MS-PBEl run on W2SeTe3 (P-6m2), substitutional Bi impurity at the W site (site 1 of 3), 1 in 12 (remark: doubtful: the moment doesn't fit the electron count, so bands are partly filled on this k-mesh) finished: total spin magnetic moment of the cell = 0.655 μ_B, maximum site-projected spin moment = 0.225 μ_B
r2SCAN run on Sc10Sb3As3 (P-62m), neutral Sc antisite on the As site, 32-atom cell finished: average outward breathing displacement of the defect's nearest neighbours = 0.034 angstrom, largest displacement of a host atom = 0.247 angstrom
r2SCAN run on MoVTe4 (Cm), sheet, 2 layers finished: electronic DOS in a window of about ±0.2 eV centered on the Fermi energy = 0.477 states/eV per atom
r2SCAN run on Ti3ZnO (Cmcm) finished: cell parameter a = 3.077 angstrom, cell length b = 10.46 angstrom, c lattice constant = 8.323 angstrom